According to r²SCAN+rVV10, K₄OBr₂ in I4/mmm, no. 139 has a density of 2.60 g/cm³, an energy above competing phases of 2 meV/atom and a cohesive energy of 3.01 eV/atom.

According to r2SCAN, the (100) surface of Ta6S in C2/c has a surface energy of 2.24 J/m².

According to r2SCAN, BaRh₆B₄ in P6/mmm, no. 191 has a magnetic moment of 0.00 μB per atom.

At the HSE06 level, Lu₂MoO₆ in C2/c, no. 15 shows a magnetic moment of 0.00 μB per atom.

According to r²SCAN+U, an O self-interstitial in Ba₂HoCu₂CoO₇ in Pmmm, no. 47 (remark: 4f moments left out) has a binding energy of one added O atom of 1.45 eV, a volume that one added O atom takes up of 8.4 Å³, a change of the cell's net moment with one O atom added of 0.00 μB and a size of the change of volume on adding one O atom of 8.35 Å³.

At the a learned potential, on a structure that the potential relaxed and DFT didn't level, barium sulfite in P2₁/m, no. 11 shows a volume by a learned potential, on a structure that it relaxed and DFT didn't of 15.93 Å³ per atom, a formation energy by a learned potential, on a structure that it relaxed and DFT didn't of -2.486 eV per atom and an energy above rivals by a learned potential, on a structure that it relaxed and DFT didn't of 85 meV per atom. Measurements on it find a formation enthalpy of -282.5 kcal/mol (298 K).

According to r2SCAN, NaCuZnGa3 in C2/m has a bulk modulus of 61 GPa.

According to r2SCAN, a (103)-oriented surface of Cr₂Mn₃Ga in P4/mmm, no. 123 has a work function of 4.55 eV.

At the r2SCAN level, AuIn₇Nb₈F₄₈ in R3̄, no. 148 shows a formation energy of -2.96 eV per atom.

At the r²SCAN+U level, SrBiFeTiO6 in R3 shows a shear modulus of 66 GPa and a Young's modulus of 167 GPa.

At the r²SCAN+rVV10 level, Au₃InBi₂ in Cmcm, no. 63 shows a bulk modulus of 89 GPa.

At the HSE06 level, Al₃O₃(PO₄) in R3m, no. 160 shows a calculated least direct gap of 7.50 eV, a density of 3.34 g/cm³ and an energy above competing phases of 35 meV/atom.

At the optB86b-vdW level, Si₂Te in Pmmn, no. 59 shows a formation energy of 0.09 eV per atom.

At the r²SCAN+rVV10 level, Ag₂HgSnSe₂S₂ in P1, no. 1 shows a bulk modulus of 29 GPa.

According to r2SCAN, Hf2TcSi2 in P4/mbm has a density of 10.41 g/cm³, a cohesive energy of 6.52 eV/atom and a states at Fermi level of 0.527 per eV per atom.

At the r²SCAN+rVV10 level, a (101̄7)-oriented surface of CdIBr in R3m, no. 160 shows a surface energy of 0.24 J/m².

At the r²SCAN+rVV10 level, Ag₈Hg₇CrSb₈Se₁₆ in P1, no. 1 shows a growth of the moments for 1% more volume of -0.08 %.

According to r2SCAN, magnesium thiochromite in C2/m, no. 12 has a volume of 17.8 Å³ per atom.

According to r²SCAN, against HSE06's band edges, Co replacing Al in ZnAlPSe in R3m, no. 160 has a defect's donor level, below the conduction-band bottom of 2.41 eV, a defect's acceptor level, above the valence-band top of 0.70 eV and a defect's deepest level, from the nearer band edge of 0.70 eV.

At the r2SCAN level, Ag₂HgSiSe₃S in Cm, no. 8 shows a density of 5.97 g/cm³, an energy above competing phases of 33 meV/atom and a cohesive energy of 3.01 eV/atom.

At the r2SCAN level, BaPtGe₂ in Cmcm, no. 63 shows a volume of 23.4 Å³ per atom.

According to r²SCAN+rVV10, the (101) surface of Cu2In2Te3S in C2 has a surface energy of 0.51 J/m².

According to r²SCAN+rVV10, Li6Sr2Al in C2/m has a bulk modulus of 17 GPa.

According to r2SCAN, a (111)-oriented surface of La₄Mg₃O₉ in Cc, no. 9 (remark: perhaps lowered by a distortion) has a surface energy of 0.89 J/m².

According to HSEsol, Ag₄PbZn₇In₄Te₁₆ in I4̄, no. 82 has a calculated band gap of 0.67 eV.

At the LDA level, Ru15InB24 in P3m1 (compare: mixture) shows a calculated band gap in LDA of 0.00 eV.

According to r2SCAN, a dilute W solute in Ti₂GeSi₃ in C222₁, no. 20 has a heat of solution of W of -0.76 eV, a heat of solution of W at saturation of 0.08 eV and a change of volume by one atom of W of -3.3 Å³.

According to r2SCAN, a (103)-oriented surface of LaMn₂Si₂ in I4/mmm, no. 139 has a work function of 3.55 eV.

According to r²SCAN+U, KCrF₆ in R3̄, no. 148 has a density of 3.10 g/cm³ and an energy above competing phases of -43 meV/atom.

At the r²SCAN+rVV10 level, In₂BiTe in I4₁/amd, no. 141 shows a formation energy of -0.21 eV per atom.

At the PBE0 level, SrZrSi₂O₇ in P2₁/c, no. 14 shows a calculated least direct gap of 7.56 eV, a density of 3.91 g/cm³ and an energy above competing phases of 0 meV/atom.

At the r2SCAN level, Zr₂Ti₂N₃ in C2/m, no. 12 shows a bulk modulus of 220 GPa.